First-principles data

| Crystal | Symmetry | System | Method | Result |
|---|---|---|---|---|
| 4H-CSi | P63mc, hexagonal | pair made of B replacing C and the F interstitial, 4H polytype, charge +1, spin 1/2, on the quasi-cubic site of C, about Cs symmetry | DD-PBE0 on HSE06 geometries | summed spin population Σρ(B) 0.36 electrons; summed spin population Σρ(C) 0.36 electrons; summed spin population Σρ(F) 0.05 electrons; summed spin population Σρ(Si) 0.23 electrons |
| h-BN | P63/mmc | vacancy of B, at the measured lattice, charge -2, spin 1/2, about Cs symmetry | r²SCAN on HSE06 geometries | summed spin population Σρ(B) 0.01 electrons; summed spin population Σρ(N) 0.99 electrons |